Calculated properties

a-InGaZnO4 (low density, 4.75 g/cc), H atom (neighbours Ga at 1.56 Å (which has 3 O); nearest O at 2.70 and 2.84 Å) at an O vacancy holding one H (charge 0; as H on metal; the missing O was bonded to 2 In and 1 Ga; nearest metals Ga at 1.7 Å, In at 2.7 Å, Zn at 3.3 Å, Ga at 3.3 Å and In at 3.4 Å) / LAK on r2SCAN geometries (remark: not checked against measurements; a learned potential made the glass) / ¹H isotropic hyperfine coupling constant 3.9 MHz / principal ¹H hyperfine coupling constant of least magnitude 2.9 MHz / principal hyperfine parameter A_ii of ¹H (second largest in magnitude) 3.3 MHz / largest-magnitude principal value of the ¹H hyperfine tensor 5.4 MHz